First-principles data

Q: What does transition-state theory on HSE06-D3(BJ)//r2SCAN+rVV10 with a CCSD(T) cluster correction give for the reaction SiH2Br2(g) → SiH2Br* + Br* (dissociative adsorption) at two bonded surface atoms (bare Si and bare Si) on otherwise H-covered Si(110) (1.25 nm² cell) (remark: r2SCAN+rVV10 missed its lab check on barriers)?
A: The log10 of the rate constant (s⁻¹) for reaction from the adsorbed state at 800 °C is 11.9 and the log10 of the rate constant (s⁻¹) for reaction from the adsorbed state at 1000 °C is 12.0.

Task: estimate the transition-state theory on rev-vdW-DF2//r2SCAN+rVV10 result for the ligand transfer F* + AlCl(CH3)2 → CH3* + AlFCl(CH3), which hands CH3 to a top Si atom (originally bonded to 3 O and 1 F) on amorphous-phase SiO2, θ(F) = 4.1 nm⁻² (A = 1.45 nm² per surface cell) (remark: r2SCAN+rVV10 missed its lab check on barriers; a higher saddle may lie on the way; one patch of a glass that a learned potential made).
Answer: log10 of the rate of passing over the activation barrier in s⁻¹ per available site, gas reactant at 1 Torr, 150 °C -8.6, log10 of the rate of passing over the activation barrier in s⁻¹ per available site, gas reactant at 1 Torr, 250 °C -7.1, log10 of the rate of passing over the activation barrier in s⁻¹ per available site, gas reactant at 1 Torr, 350 °C -6.1, log10 of the rate constant (s⁻¹) from the adsorbed state at 150 °C -3.6, log10 of the rate constant (s⁻¹) from the adsorbed state at 250 °C -0.8 and log10 of the rate constant (s⁻¹) from the adsorbed state at 350 °C 1.1

Task: estimate the ωB97M-V//PBE0-D3(BJ) result for the gas-phase reaction ZnCl(OiPr) → ZnCl + OiPr (remark: not checked against measurements; unsure, as CCSD(T) disagrees).
Answer: BDE at 298 K 349.2 kJ mol⁻¹, G(products) − G(reactants) at 298 K and 1 bar 300 kJ mol⁻¹, G(products) − G(reactants) at 500 K and 1 bar 265 kJ mol⁻¹ and G(products) − G(reactants) at 700 K and 1 bar 230 kJ mol⁻¹

Task: estimate the ωB97M-V//ωB97X-D3(BJ) result for gaseous HfI(NMe2) (name: (dimethylamido)iodohafnium).
Answer: ground-state spin multiplicity (2S + 1) 1

Task: estimate the B3LYP-D4/C-PCM result for the first intermediate in the aqueous cleavage of the Ge-Si bond of GeH(SiH3)F-SiH3 (a cluster model of SiGe) by OH⁻ (3 further explicit waters, etchant at 1 mol/L, associative path; at this point: adduct).
Answer: length of the Ge–Si bond to the leaving group 2.385 Å, length of the new Ge-O bond 1.939 Å and angle of the new bond relative to the bond to the leaving group 103 degrees

Q: What does detailed balance with unit sticking on rev-vdW-DF2 give for MoCp2Cl2 adsorbed on Mo(110) (remark: this method missed its lab check on binding energies; some starts fell apart, so it may be short-lived)?
A: The log₁₀ of the desorption rate coefficient in s⁻¹ at 200 °C is -18.6, the log₁₀ of the desorption rate coefficient in s⁻¹ at 300 °C is -12.2 and the log₁₀ of the desorption rate coefficient in s⁻¹ at 400 °C is -7.8.

Task: estimate the r2SCAN + dilute-defect thermodynamics result for a Ti-on-Si antisite defect in TiSi2 in No. 63 (Si 4c site with nearest-neighbor Si at 2.38 Å) (remark: not checked against measurements).
Answer: E_f,eff (low T, stoichiometric composition) 2.33 eV

Task: estimate the r2SCAN-D4//ωB97X-D3(BJ) result for the gas-phase dissociative ionization e⁻ + BH(NMe2)2 → BH(NMe2) + NMe2⁺ + 2 e⁻ (remark: not checked against measurements; a ground state's spin is unsure; the ion is taken intact, though it has a lower isomer).
Answer: 0 K thermochemical threshold energy 13.03 eV